Calculated properties

Calculations on monoclinic ordered CdSnTe₀.₅S₀.₅Se in Cm, no. 8 with SevenNet-l3i5 (machine-learned potential) (remark: doubtful: it includes the strain energy of another functional's geometry) yield a formation energy per atom of -0.38 eV/atom.
With PET-OMat-S (machine-learned potential), we obtain for UCoP2 in I4/mmm an average volume per atom of 15.5 Å³ per atom.
With evGW0@r2SCAN, we obtain for rhombohedral Cl6 In2 Rb1 Y1 in R3, no. 146 a calculated minimum direct energy gap of 6.369 eV.
Calculations on tetragonal Cu1 Hg1 Li1 S4 Si1 in I-4, no. 82 with PET-OMat-S+D3(BJ) (machine-learned potential) yield a second-order elastic constant C44 of 31.61 GPa, a Poisson's ratio (Voigt–Reuss–Hill average) of 0.331, a longitudinal wave velocity of the polycrystalline aggregate of 4.519 km s⁻¹, a transverse elastic wave velocity in the polycrystal of 2.269 km s⁻¹ and a θD from elastic constants of 282.3 K.
With DFT-HSE06, we obtain for monoclinic ordered Ga₀.₈₇₅Al₀.₁₂₅As₀.₂₅Sb₀.₇₅ in Pm, no. 6 (ε_biax = +1.6% in the (001) plane) a calculated minimum direct energy gap of 0.285 eV.
Calculations on CsRbF4 in I41/amd with DFT-r2SCAN (remark: doubtful) yield a hole effective mass (harmonic mean over directions) of 1.051 m_0.
With DFT (LDA), we obtain for Ba4AsTe3 in Pm-3m (on the lattice of Ba4AsSe3) a density of states within about 0.2 eV of the Fermi energy of 0.546 states/eV per atom.
Calculations on cubic F6 Li1 Rb2 Sb1 in Fm-3m, no. 225 with DFT-r2SCAN yield an average volume per atom of 15.8 Å³ per atom.
Calculations on Ti5Te6Se2 in C2/m with PBEsol+DMFT yield a calculated bandgap of 0.00 eV.
With TASK, we obtain for orthorhombic As1 Ni1 Zr1 in Cmcm, no. 63 a density of states within about 0.2 eV of the Fermi energy of 0.664 states/eV per atom.
Calculations on rhombohedral As1 Cu1 K2 P1 Rb3 in R-3m, no. 166 (ordering with R-3m symmetry, 100% of pairs unlike) with DFT-HSE06 yield a formation energy per atom of -0.33 eV/atom.
With DFT-r2SCAN, we obtain for tetragonal Ba1 Ge1 P1 Ru2 in I4mm, no. 107 an average volume per atom of 20.6 Å³ per atom.